First-principles data

formula	space group	case	functional	remark	result
bare AlN (11-20) surface	-	reaction CBr4(g) → CBr3* + Br* (dissociative adsorption; CBr3 goes to the N atom and Br to the Al atom) at two bonded surface atoms (bare Al and bare N), 1.07 nm² cell	r²SCAN+rVV10	its k-points omit Γ, so the gap may be too wide	highest occupied level of the slab (before the step, relative to vacuum) -6.06 eV; lowest unoccupied level of the slab (before the step, relative to vacuum) -2.03 eV; highest occupied level of the slab (after the step, with any gaseous product gone, relative to vacuum) -5.73 eV; lowest unoccupied level of the slab (after the step, with any gaseous product gone, relative to vacuum) -4.52 eV
(0001) surface of β-Si3N4 terminated by F (6.0 nm⁻²) and NH (6.0 nm⁻²)	-	etch step (*N)2SiF2 + CHF3(g) → (*N)SiF3 + *N(CHF2) (CHF3 breaking the Si-N back bond; once the site has reacted with 1 HF; the site also has a dative bond to *NH2), 1.50 nm² cell	r²SCAN+rVV10	not checked against measurements; other bonds change too	reaction energy (from the separated reactants to the product, at the best site found) -0.01 eV
orthorhombic HfO2	Pca2_1	(Ti_Hf–V_O) defect complex, charge +1, spin 1/2, on the O site with 4 Hf at a mean 2.18 Å, about C1 symmetry, nucleus: O with 3 Hf at 2.03 to 2.13 Å, 2.99 Å from the atom with the most spin	DD-PBE0 on HSE06 geometries	the electron may be partly the host's own	isotropic ¹⁷O hyperfine coupling a -3.16 MHz; axial ¹⁷O hyperfine coupling b (A∥ = a + 2b) -0.81 MHz; quadrupole coupling eQVzz/h of ¹⁷O 1.69 MHz; net spin on the atom (in its Voronoi cell) 0.006 electrons
polar orthorhombic ZrO2 with Sn substituting for 6.25% of the cations	-	(111) film at -2% biaxial strain, one quasi-random Zr30Sn2O64 cell, single domain, axis 1 the long one and 3 along the polarization as counted from fluorite	LDA	not checked against measurements	elastic constant C11 434 GPa; elastic constant C22 399 GPa; elastic constant C33 360 GPa; elastic constant C23 135 GPa; elastic constant C13 141 GPa; elastic constant C12 190 GPa
the reaction CHCHC(C)CHCH* → CHCHCCHCH* + C* on Si-terminated HfSi(210) (axes b < c < a)	-	-	RPBE//rev-vdW-DF2	not checked against measurements; the surface itself rearranges	reaction energy (each species adsorbed separately) 0.37 eV
InGaZnO4 (amorphous, quench rate = 270 K/ps)	-	O atom (neighbours Zn at 2.07 Å (which has 4 O), In at 2.12 Å (6 O), In at 2.15 Å (6 O), In at 2.17 Å (5 O)), defect-free, quenched sample 5, 1 eV broadening, energy scale calibrated to ZnO's measured peak	LAK with a full core hole on r²SCAN geometries	not checked against measurements; a learned potential made the glass	peak cross-section of the O K-edge absorption (1st of 3 peaks) 1.01 Mb; peak cross-section of the O K-edge absorption (2nd of 3 peaks) 0.62 Mb; peak cross-section of the O K-edge absorption (3rd of 3 peaks) 0.74 Mb
ZnO	-	(Ag_Zn–Sn_Zn) defect complex, charge +2, spin 1/2, about C1 symmetry, nucleus: Sn with 5 O at 1.96 to 2.15 Å, part of the defect, 3.24 Å from the atom with the most spin	HSE06	the isotropic part lacks core polarization	isotropic ¹¹⁹Sn hyperfine coupling a 26.7 MHz; axial ¹¹⁹Sn hyperfine coupling b (A∥ = a + 2b) 0.60 MHz
a-In–Ga–Zn–O with cation ratio In:Ga:Zn = 5:1:3	-	Zn atom (bonded to 4 O; 2.45 Å from the defect) at interstitial H (charge +1; as a hydroxyl; nearest metals Zn at 2.4 Å, Zn at 2.5 Å, Zn at 2.5 Å, In at 2.6 Å and In at 2.7 Å)	r²SCAN	such values missed their lab check; a learned potential made the glass; the structure isn't a minimum in HSE06; includes a lasting rearrangement of the glass	quadrupole coupling C_Q of ⁶⁷Zn -21.9 MHz; field-gradient asymmetry η 0.71
amorphous indium zinc oxide with an atomic In:Zn ratio of 1:5	-	O atom (bonded to 4 Zn; 3.46 Å from the defect) at an O vacancy (charge +2; the missing O was bonded to 4 Zn; nearest metals Zn at 2.0 Å, Zn at 2.1 Å, Zn at 2.3 Å, Zn at 2.5 Å and Zn at 3.3 Å)	LAK on r²SCAN geometries	such values missed their lab check; a learned potential made the glass; includes a lasting rearrangement of the glass	quadrupole coupling C_Q of ¹⁷O -2.79 MHz
amorphous gallium zinc oxide with an atomic Ga:Zn ratio of 2:1	-	O atom (neighbours Ga at 1.84 Å (which has 4 O), Ga at 1.88 Å (3 O), Zn at 1.94 Å (4 O); 2.94 Å from the defect) at an O vacancy (charge 0; the missing O was bonded to 3 Ga; nearest metals Ga at 1.4 Å, Ga at 1.9 Å, Ga at 2.7 Å, Zn at 3.2 Å and Ga at 3.5 Å), 1 eV broadening, energy scale calibrated to ZnO's measured peak	LAK with a full core hole on r²SCAN geometries	such values missed their lab check; a learned potential made the glass	onset of the O K-edge absorption (where the cross-section reaches 0.25 Mb) 532.37 eV; centroid of the O K-edge absorption (over 528 to 548 eV) 538.90 eV; peak energy of the O K-edge absorption (1st of 2 peaks) 537.4 eV; peak energy of the O K-edge absorption (2nd of 2 peaks) 545.4 eV
3C-SiC	-	S_i migration, path: the lowest for long-range travel, charge 0	r²SCAN	depends on the cell's size; not checked against measurements	migration barrier 1.30 eV; migration volume (positive if pressure raises the barrier) 0.7 Å³; slope of the migration barrier with tensile biaxial strain in the (001) plane (minimum over orientations) -74 meV/%; slope of the migration barrier with tensile biaxial strain in the (001) plane (maximum over orientations) 105 meV/%; slope of the migration barrier with tensile strain under uniaxial stress along [110] (minimum over orientations) -63 meV/%; slope of the migration barrier with tensile strain under uniaxial stress along [110] (maximum over orientations) 175 meV/%
alpha-NbO2	-	C_O, on the 16f site with 3 Nb neighbours at a mean 2.04 Å	G0W0 from r²SCAN + r²SCAN relaxation energies	a lower state may be missing; a charge may not be stable; the carriers probably lie mostly on the host's atoms; not converged with the cell's size; not checked against measurements	transition level above valence band (-1/-2) 0.82 eV
Cu(111) with one top-layer Cu atom replaced by Rh	-	-	rev-vdW-DF2	this method missed its lab check on pure metals	substitution energy (Rh taken from solid Rh, Cu returned to solid Cu) 0.20 eV; segregation energy (from the like site 4.1 Å deep, negative if this site is favored) 0.27 eV
hydroxylated bixbyite In2O3(111), with 3.4 bridging OH per nm²	-	C atom (in C2H6Ga; bonded to 3 H and Ga; C-Ga 1.97 Å) of the adsorbed product of the step O-H* + GaMe3 → O-GaMe2* + CH4, coverage 0.56 per nm²	HSE06 ΔSCF on r²SCAN+rVV10 geometries	its lab check passed, but had no case like this; the product may have lower forms	core-level C 1s binding energy (from the vacuum level of the adsorbate-free surface, calibrated to one measured line) 288.26 eV
Ge dangling bond (backed by two Si and one Ge) with B in place of the Ge near the interface of SiO2 on relaxed Si0.25Ge0.75(001)	-	1.4 Å into the Si0.25Ge0.75 from interface 1	HSE06	one site in one model; shallow levels aren't counted	stable charge with the Fermi level at the VBM of Si0.25Ge0.75 0.00 e; stable charge with the Fermi level at the CBM of Si0.25Ge0.75 -1 e
hexagonal NbSi2	P6_222	B_i, under 1 bar each of B2H6 and H2, if no compound forms	r²SCAN	not checked against measurements; beyond the dilute limit, so only a formal value	log10 of the solubility in B atoms per host atom (400 °C) -1.8; log10 of the solubility in B atoms per host atom (800 °C) 0.7
gas-phase conversion of the N,N'-dimethylacetamidinate complex Rh(Me-amd)(CO) to RhH(Me-amd)F(CO) by oxidative addition of HF	-	Me-amd: N,N'-dimethylacetamidinate	transition-state theory with Eckart tunneling on ωB97M-V//ωB97X-D3(BJ)	this method missed its lab check on rates; may be far slower at low pressure	log10 of the rate constant in cm³ molecule⁻¹ s⁻¹ (100 °C, high-pressure limit) -15.2; log10 of the rate constant in cm³ molecule⁻¹ s⁻¹ (200 °C, high-pressure limit) -14.8; log10 of the rate constant in cm³ molecule⁻¹ s⁻¹ (300 °C, high-pressure limit) -14.5; log10 of the rate constant in cm³ molecule⁻¹ s⁻¹ (400 °C, high-pressure limit) -14.3
InAlP2	P-4m2	K on In's site	HSE06	a further charge may be stable	highest stable charge 1 e; lowest stable charge -2 e
HOAc-aided hydrolytic cleavage of Si-O in Si(OSiH3)2F-OSiH3 in water, Si(OSiH3)2F-OSiH3 being a cluster model of SiO2	-	3 further explicit waters, etchant at 1 mol/L, an alternative to the lowest path found, associative path	PBE0-D3(BJ)/SMD//B3LYP-D4	this method missed its lab check	Gibbs energy barrier at 25 °C (largest rise from the reactants or any minimum reached first) 61.2 kJ/mol
clean hexagonal La2O3(0001) surface	-	reaction LaCl3(CO)* + 3 H* (on O) → La vacancy holding 3 H + LaCl3(CO)(g) at a top La atom (originally bonded to 6 O), 1.20 nm² cell	rev-vdW-DF2//r²SCAN+rVV10	not checked against measurements; a state may be metastable	desorption energy of the etch product 4.36 eV
amorphous gallium zinc oxide with an atomic Ga:Zn ratio of 1:1	-	O atom (bonded to 4 Zn; 3.12 Å from the defect) at interstitial H (charge +1; as a hydroxyl; nearest metals Zn at 2.3 Å, Zn at 2.3 Å, Ga at 2.4 Å, Zn at 2.5 Å and Ga at 3.0 Å)	HSE06 on r²SCAN geometries	such values missed their lab check; a learned potential made the glass	quadrupole coupling C_Q of ¹⁷O -1.21 MHz
hydroxylated (101) face of α-cristobalite SiO2 with 4.9 OH nm⁻² present as single silanols	-	band of the C-C stretch of CH bonded to two C and Hf (mixed with the bend of CH bonded to two C and Hf; 2 modes per cell) at the reacting site after the step O-H* + HfCp(NMe2)3 → O-Hf(C5H5)(NMe2)2* + HNMe2, 1.6 nm² cell	r²SCAN+rVV10	such values missed their lab check in r2SCAN+rVV10; the product may have lower forms	harmonic wavenumber (intensity-weighted mean) 1394 cm-1; harmonic wavenumber with D in place of H 1365 cm-1
bare α-Al2O3(0001)	-	band of the symmetric Si-C stretch of CH3 bonded to Si (mixed with the Al-O stretch of O bonded to three Al and Si; one mode per cell) at the reacting site after the step SiMe3(NMe2) → SiMe3* + NMe2*, 1.4 nm² cell	rev-vdW-DF2	such values missed their lab check in r2SCAN+rVV10; other bonds also changed, which the equation doesn't show; the product may have lower forms	harmonic wavenumber 641 cm-1
a-In–Ga–Zn–O with cation ratio In:Ga:Zn = 1:1:2	-	13 O atoms (those within 4 Å of the defect) at an O vacancy (charge +2; the missing O was bonded to 2 In and 2 Zn; nearest metals Zn at 1.8 Å, In at 2.3 Å, In at 2.3 Å, Zn at 2.8 Å and Ga at 3.3 Å)	r²SCAN	not checked against measurements; a learned potential made the glass; without the cell's charged background, about 0.2 eV higher per unit of positive charge	mean initial-state O 1s binding-energy shift (relative to the same atoms without the defect) 0.27 eV